Simulation summary

EuAuZn2Ge (I4mm) by r²SCAN -> net magnetization 1.38 Bohr magnetons per atom
CuZnInO3 (P3m1) by rev-vdW-DF2 -> atomic volume 11.5 Å³/atom
VNb2Mo4 (R3m) by HSE -> mean density of states in a window of roughly ±0.2 eV centred on EF 0.697 states/eV per atom
W3MoSi8 (Cmmm), +2.4% biaxial strain in the (010) plane by GGA-PBEsol -> calculated electronic band gap 0.00 eV
Pb4HgTe5 (I4/mmm), +1% biaxial strain in the (001) plane by r²SCAN -> a-axis lattice constant 4.629 Å, cell parameter along the c axis 32.00 Å, mass density 8.073 g/cm^3, mean nearest-neighbour distance 3.134 Å, smallest first-neighbour distance of lead 3.120 Å, maximum distance from Pb to its first-shell neighbors 3.331 Å
Ti5WCo4 (P4/mmm) by PET-OMat-S (machine-learned potential) -> lowest optical phonon frequency at Γ (imaginary shown as negative) 57.87 cm⁻¹
ordered MoSe1.5Te0.5 (R3m) by LDA -> electron effective mass m* 0.78 m_e
CoPdNi5 (Imm2) by GGA-PBEsol -> a-axis lattice constant 2.521 Å, lattice parameter b 3.483 Å, cell parameter along the c axis 17.63 Å, mass density 9.838 g/cm^3, mean nearest-neighbour distance 2.427 Å